Simulation summary

Calculations on Hf4PS5 (space group C2/m) with DFT-r2SCAN yield an elastic constant (C44) of 63.9 GPa, an elastic constant (C55) of 35.4 GPa, an elastic constant (C66) of 50.7 GPa, an elastic constant (C15) of 6.4 GPa, an elastic constant (C25) of -13.6 GPa and an elastic constant (C35) of -13.9 GPa.
With DFT-HSE06, we obtain for Li3PmTb2Se6 (lithium promethium terbium selenide) (space group C2/m) (remark: 4f levels left out) a theoretical least direct gap of 2.83 eV.